Calculated properties

An O atom (bonded to 1 In and 2 Ga; 3.85 Å from the defect) at an O vacancy holding one H (charge -1; as H on metal; the missing O was bonded to 1 In and 2 Ga; nearest metals Ga at 1.6 Å, In at 1.7 Å, Ga at 2.2 Å, Ga at 3.3 Å and In at 3.4 Å) in a-In-Ga-O (cation ratio In:Ga = 1:5) was studied in r2SCAN (remark: such values missed their lab check; a learned potential made the glass; metals trap two of the electrons, and in HSE06 such forms are almost never as stable as charge +1; includes a lasting rearrangement of the glass), where its C_Q (e²qQ/h) of ¹⁷O equals 5.41 MHz and its asymmetry parameter of the nuclear quadrupole interaction equals 0.50.

An O atom (bonded to 3 In and 1 Zn; 3.52 Å from the defect) at an O vacancy (charge 0; the missing O was bonded to 2 In and 2 Zn; nearest metals In at 1.5 Å, Zn at 1.9 Å, Zn at 2.4 Å, In at 2.5 Å and Zn at 2.9 Å) in a-In-Zn-O (cation ratio In:Zn = 1:2) was studied in r2SCAN (remark: such values missed their lab check; a learned potential made the glass; includes a lasting rearrangement of the glass), where its C_Q (e²qQ/h) of ¹⁷O equals -2.73 MHz and its asymmetry parameter of the nuclear quadrupole interaction equals 0.60.

Within LAK on r²SCAN geometries, an O atom (bonded to 2 In, 1 Ga and 1 Zn; 3.36 Å from the defect) at interstitial H (charge -1; as H on metal; nearest metals In at 1.8 Å, Ga at 1.9 Å, In at 2.5 Å, Zn at 2.6 Å and In at 3.2 Å) in amorphous 2:3:1 indium-gallium-zinc oxide (remark: such values missed their lab check; a learned potential made the glass; usually not the lowest form at this charge) is found to have a C_Q (e²qQ/h) of ¹⁷O of -3.22 MHz.

Within HSE06 on r²SCAN geometries, an O atom (bonded to 1 In and 2 Ga; 3.51 Å from the defect) at interstitial H (charge +1; as a hydroxyl; nearest metals In at 2.5 Å, Ga at 2.5 Å, Ga at 2.7 Å, Ga at 3.1 Å and Ga at 3.1 Å) in amorphous In-Ga oxide (In:Ga = 1:1) (remark: such values missed their lab check; a learned potential made the glass; includes a lasting rearrangement of the glass; the sign means little, as η is near 1) is found to have a C_Q (e²qQ/h) of ¹⁷O of 3.89 MHz.

An O atom (bonded to 2 Ga and 1 Zn; 2.64 Å from the defect) at interstitial H (charge +1; as a hydroxyl; nearest metals Zn at 2.4 Å, Ga at 2.4 Å, Zn at 2.4 Å, Ga at 2.6 Å and Zn at 3.0 Å) in a-Ga-Zn-O (cation ratio Ga:Zn = 1:1) was studied in HSE06 on r²SCAN geometries (remark: such values missed their lab check; a learned potential made the glass), where its C_Q (e²qQ/h) of ¹⁷O equals 5.40 MHz.

An O atom (bonded to 4 In at 2.08 to 2.59 Å) in a-In-Zn-O (cation ratio In:Zn = 1:1) (defect-free quenched configuration #5) was studied in LAK on r²SCAN geometries (remark: such values missed their lab check; a learned potential made the glass), where its C_Q (e²qQ/h) of ¹⁷O equals 2.38 MHz.

Within LAK on r²SCAN geometries, an O atom (bonded to 1 In and 2 Ga at 1.83 to 2.31 Å) in a-In-Ga-O (cation ratio In:Ga = 1:2) (defect-free quenched configuration #6) (remark: such values missed their lab check; a learned potential made the glass) is found to have a C_Q (e²qQ/h) of ¹⁷O of 4.46 MHz.

Within LAK on r²SCAN geometries, an O atom (bonded to 3 In; 2.98 Å from the defect) at an O vacancy holding two H (charge +2; as one H on metal and a hydroxyl; the missing O was bonded to 4 In; nearest metals In at 2.1 Å, In at 2.5 Å, In at 2.6 Å, In at 3.1 Å and In at 3.7 Å) in amorphous 3:1:1 indium-gallium-zinc oxide (remark: such values missed their lab check; a learned potential made the glass) is found to have a C_Q (e²qQ/h) of ¹⁷O of 5.00 MHz.